Calculated properties

| Formula | Space group | Case | Method | Remark | Log10 of the solubility in He atoms per host atom (100 °C) | Log10 of the solubility in He atoms per host atom (400 °C) | Log10 of the solubility in He atoms per host atom (800 °C) |
|---|---|---|---|---|---|---|---|
| MoN | #62 | helium in an interstitial position, He partial pressure 1 bar, compound phases not considered | RPBE on rescaled r²SCAN geometries | not checked against measurements; the defect's cell may have distorted, which slightly raises its energy | -71.1 | -42.6 | -29.3 |
| Ta | #229 | helium in an interstitial position, He partial pressure 1 bar, compound phases not considered | PBEsol on rescaled r²SCAN geometries | not checked against measurements | -51.3 | -30.8 | -21.3 |
| IrO2 | #136 | helium in an interstitial position, He partial pressure 1 bar, compound phases not considered | DFT (r2SCAN) | not checked against measurements | -35.0 | -22.2 | -16.3 |